r2SCAN meta-GGA gives the (100) surface of MoGeSi (space group P4/nmm) (5.1 Å film) a work function of 4.5 eV.
MACE-MPA-0 (machine-learned potential) gives the (110) surface of PdNiSb (space group F-43m) (6.2 Å film) a surface energy of 1.0 J/m².
PET-MAD-S 1.6 (machine-learned potential) predicts that Ba6SrCa5Mg4 (space group C2/m) has a transverse speed of sound in a polycrystal of 1.854 km/s and an elastic Debye temperature of 170.4 K.
HSE06 hybrid DFT gives the (001) surface plane of tetragonal ordered SnAs₀.₈P₀.₂ (space group I4/mmm) (14.2 Å slab) (remark: doubtful) a density of states within about 0.2 eV of the Fermi level of 0.321 states/eV per atom.
r²SCAN+D3(BJ)-ATM predicts that CsPdO6I (space group P312) has a formation energy of -0.8 eV per atom.
r2SCAN meta-GGA gives Pb substituting for Ir in IrO2 (space group P42/mnm) (1 in 8) a density of states within about 0.4 eV of the Fermi level of 0.459 states/eV per atom.
HISS gives an isolated sheet of ordered Hf₀.₅Zr₀.₅STe a calculated widest gap near the Fermi level of 0.763 eV and a calculated gap between filled and empty levels of 0.763 eV.
r2SCAN meta-GGA gives rhombohedral ordered Cs₁.₅KLi₀.₅Bi (space group R3̄m) a formation energy of -0.5 eV per atom.
PET-OMat-S (machine-learned potential) predicts that tetragonal intermetallic Ta₄VMn₅ (space group P4/mmm) has a formation energy of -0.3 eV per atom.
DFT-LDA predicts that the (110) surface plane of orthorhombic ordered Sn₀.₅Si₁.₅GeC (space group Fmm2) (12.3 Å slab) has an ionization energy of 4.8 eV.
DFT-LDA gives Ge substituting for Bi in In3Bi3Se8 (space group R-3m) (1 in 6) a density of states within about 0.4 eV of the Fermi level of 0.208 states/eV per atom.
HSE06 hybrid DFT predicts that the (110) surface plane of monoclinic SrAsH (space group P2₁/m) (15.8 Å slab) has a surface energy of 0.3 J/m².
r²SCAN+rVV10 gives a neutral F interstitial in KBa2O6I (space group R-3) (30-atom cell) a net spin moment of the cell of 1 μB and a largest spin moment on one atom of 0.516 μB.
r2SCAN meta-GGA predicts that the (010) surface of YPd6Zn5 (space group Cmmm) (18.5 Å film) has a work function of 4.3 eV.
r2SCAN meta-GGA gives monoclinic ordered Cs₁.₅Rb₀.₅PdSe₂ (space group Cm) a bulk modulus of 29 GPa.
r²SCAN0 gives the Sb(Bi) defect (site 2 of 3) in trigonal Bi₂Te (bismuth telluride) (space group P3̄m1) (1/24 substitution) a calculated gap between filled and empty levels of 0.160 eV.
r²SCAN+rVV10 predicts that the (100) surface plane of orthorhombic Ga₂BN₃ (space group Imm2) (5.9 Å slab) has a calculated band gap of 2.2 eV.
DFT-LDA predicts that tetragonal intermetallic VCuAl (space group P4/nmm) has a density of states within about 0.4 eV of the Fermi level of 0.604 states/eV per atom.
r2SCAN meta-GGA gives the (100) surface of Ni5In (space group Cmmm) (7.3 Å film) a density of states within about 0.2 eV of the Fermi level of 1.013 states/eV per atom, a spin polarisation near the Fermi level of -60.88 % and a largest spin moment on one atom of 0.803 μB.
DFT-LDA gives the Se(Ge)⁰ defect (site 6 of 6) in trigonal Ge₆SSe₄Te (space group P3m1) (48-atom supercell, referenced to the pure elements) (remark: doubtful: it includes the strain energy of another functional's geometry) a formation energy of 1.8 eV.
DFT (PBEsol) gives the (100) surface plane of tetragonal Cs₂TeCl₄Br₂ (space group I4/mmm) (7.5 Å slab) an ionization energy of 6.4 eV.
PBEsol+U predicts that monoclinic CuSnSbSe₃ (space group P2₁/m) has an electron effective mass of 0.20 electron masses.
r2SCAN meta-GGA gives monoclinic ordered In₀.₂₅Al₀.₇₅P₀.₇₅As₀.₂₅ (space group C2) a lattice constant a of 7.981 Å, a lattice constant b of 11.26 Å and a lattice constant c of 3.974 Å.
r²SCAN+D3(BJ) gives Mg2CdZnSe4 (space group Cm) an electron effective mass of 0.17 electron masses.
DFT (PBEsol) gives orthorhombic Ca₃AgAu₂PSb₂ (space group Amm2) (remark: doubtful: the cell and its end members may not have kept one structure) an energy of mixing from Ca3Ag3PSb2 and Ca3Au3PSb2 in the P-62m structure of -1.480 meV/atom.
MACE-MPA-0 (machine-learned potential) predicts that ZrS2 (space group P21/m) has a formation energy of -1.5 eV per atom. When ZrS2 (hexagonal, P-3m1) is measured, the formation enthalpy is -577.4 kJ/mol (298 K).
SevenNet-0 (machine-learned potential) gives triclinic ordered Cs₁.₅Rb₀.₅Cd₂OSe₂ (space group P1) a bulk modulus of 21 GPa.
r²SCAN+SOC gives the V(Be)⁰ defect (next to 4 Te) in monoclinic ordered BeZn₂Se₀.₅Te₂.₅ (space group Cm) (36-atom supercell, referenced to the pure elements) (remark: doubtful: it includes the strain energy of another functional's geometry) a formation energy of 1.9 eV.
r2SCAN meta-GGA gives tetragonal intermetallic CoPt₄Ni₄ (space group I4/mmm) a density of states within about 0.4 eV of the Fermi level of 1.005 states/eV per atom, a spin polarisation near the Fermi level of -59.56 % and a largest spin moment on one atom of 2.145 μB.
DFT (PBEsol) gives the Zr(Sc) defect (site 3 of 3) in monoclinic Sc₃In₂GaN₆ (scandium indium gallium nitride) (space group Pm) (1/12 substitution) (remark: doubtful: it relaxed to a cell whose proportions differ from the given one's by over 8%) a calculated widest gap near the Fermi level of 0.958 eV and a calculated gap between filled and empty levels of 0.000 eV.
r2SCAN meta-GGA gives W substituting for Ti in Zr5Ti2N7 (space group R-3m) (25% W) a density of states within about 0.4 eV of the Fermi level of 0.363 states/eV per atom.
BLYP gives rhombohedral intermetallic Co₄NiCu₃ (space group R3̄m) a density of states within about 0.4 eV of the Fermi level of 1.115 states/eV per atom, a spin polarisation near the Fermi level of -66.31 % and a largest spin moment on one atom of 1.563 μB.